Q: What does DFT-r2SCAN give for diffusion of interstitial oxygen in CuAu-type InGaAs2 (an ordered alloy, path: the lowest for long-range travel within one plane, charge 0) (remark: a rival form or path lies close; not checked against measurements)?
A: The lowest principal component of the activation elastic dipole tensor, transition state minus the orientation average of the ground state (positive if the crystal expands) is -2.7 eV, the ΔP2 (ΔP1 ≤ ΔP2 ≤ ΔP3), principal values of the saddle-point elastic dipole minus the orientation-averaged ground-state dipole, positive = expansive is 1.6 eV and the largest eigenvalue of ΔPij = Pij(saddle) − ⟨Pij(ground state)⟩ averaged over orientations (positive for lattice expansion) is 2.3 eV.

Q: What does optB88-vdW//r²SCAN+rVV10 give for SiH4 adsorbed on bare Si(100) in the p(2×2) buckled-dimer reconstruction (1.18 nm² cell) (remark: not checked against measurements)?
A: The E_ads of the molecule (negative = bound) is -0.42 eV.